Calculated properties

1. Au2Sn3Pb in Pn-3m: HISS mean atomic volume 25.7 Å3/atom
2. Mg4S2I3Br in Cm: rVV10 (remark: without LO-TO splitting) highest-frequency Γ mode without LO–TO splitting 318 cm^-1
3. Au5Ag4Sn in P3m1: DFT (PBEsol) mean atomic volume 19.6 Å3/atom
4. Sr4AsBr5 in C2/m: DFT (PBEsol) enthalpy of formation -2.03 eV/atom
5. Pb4Sn2S3Se3 in Cm, -1% biaxial strain in the (100) plane: hybrid DFT (HSE06) calculated minimum direct energy gap 0.574 eV, elastic strain energy 1.034 meV/atom, mean in-plane normal stress in the tension-positive convention -0.592 GPa
6. NbW2AgAl5 in C2: DFT (r2SCAN) mean atomic volume 15.9 Å3/atom
7. MgCdSn4O6 in Pm, +1% biaxial strain in the (001) plane: r2SCAN+D3(BJ) unit-cell parameter a 5.726 Å, unit-cell edge length b 4.006 Å, unit-cell edge length c 9.144 Å, ρ 5.602 g/cm³, mean nearest-neighbour (NN) spacing 2.088 Å, minimum first-shell distance around Mg 1.935 Å
8. Cu2CdSnSeTe3 in P1: optB88-vdW (remark: doubtful: it includes the strain energy of another functional's geometry) energy relative to the ordered Cm structure 1.499 meV/atom
9. LT-TiPtGe: rSCAN m_e* 0.56 m₀
10. In5Al3PSb7 in Pmm2, on the lattice of Ga5Al3PSb7: HSEsol calculated bandgap energy 0.90 eV
11. YLuO3 in Pnma, +1.5% equibiaxial strain in (100): DFT (r2SCAN) unit-cell parameter a 5.810 Å, unit-cell edge length b 8.390 Å, unit-cell edge length c 5.669 Å, ρ 7.497 g/cm³, mean nearest-neighbour (NN) spacing 2.208 Å, minimum first-shell distance around Lu 2.186 Å
12. Sc8Sn4TeSe3 in R-3m: DFT (r2SCAN) Voigt–Reuss–Hill shear modulus 33.85 GPa, polycrystalline Young's modulus (Hill) 86.97 GPa, stiffness matrix element C11 99.26 GPa, stiffness matrix element C12 44.90 GPa, stiffness matrix element C13 52.29 GPa, stiffness matrix element C33 110.8 GPa